Calculated properties

amorphous SiO2/largely crystalline HfO2 with a mixed oxide layer of 75% W and 25% Sr; r²SCAN (remark: a learned potential made the glass); threshold shift -0.501 V; added thickness 3.913 Å; energy per cation from its crystalline oxide -0.457 eV
cubic yttrium monoselenide (100)/tetragonal zinc germanium arsenide (100) Schottky contact; r2SCAN+rVV10 with HSE06 band edges (remark: this method failed a lab check: a barrier's change between two metals on one substrate); electron barrier 0.40 eV; hole barrier 0.62 eV
junction between β-Al0.75In0.5Ga0.75O3 and β-Ga0.75Al1.25O3, strained to β-Ga2O3 (010); a dielectric-dependent hybrid + SOC; electron barrier from the first layer into the second 1.304 eV; calculated first layer's gap 4.960 eV; calculated second layer's gap 6.367 eV
P63/mmc BN(0001) on Fm-3m Al(111); r2SCAN+rVV10 (remark: an idealized interface; this method failed its lab check); inverse interface capacitance with frozen ions 4.6 m²/F; added equivalent oxide thickness with frozen ions 1.6 Å
trigonal lanthanum oxysulfide (01-11) with a cubic ruthenium disulfide (100) overlayer; r2SCAN+rVV10; work of separation 0.77 J/m²; shortest distance across 2.32 Å; interface dipole 0.99 eV
Sc2Pt on AlAs(110); r2SCAN with HSE06 band edges (remark: this method failed its lab check); electron barrier 0.51 eV; hole barrier 1.49 eV
Ni2Si on Si(111), with segregated B; r2SCAN with HSE06 band edges (remark: this method failed its lab check); electron barrier 0.91 eV; hole barrier 0.21 eV
AlAs0.9375P0.0625/Ge on GaAs(110); HSE06 + SOC (remark: this method failed a lab check: barrier for electrons); electron barrier from the first layer into the second 0.019 eV
film of CoGa on Cd2SeTe(001); r²SCAN; interface energy 0.85 J/m²
monoclinic zirconium trisulfide (001) with a cubic aluminum arsenide (110) overlayer; r2SCAN+rVV10; work of separation 0.32 J/m²; shortest distance across 2.25 Å; interface dipole -0.47 eV
film of lithium on InGaP2(001); r2SCAN with HSE06 band edges (remark: this method failed a lab check: a barrier's change between two contacts on one III–V crystal; this method failed a lab check: a barrier's change between two nitrides or other such compounds on Si or Ge); electron barrier 0.08 eV; hole barrier 1.66 eV
tantalum nitride (110) (rock salt structure)–palladium(111) interface; r2SCAN+rVV10; spacing 1.96 Å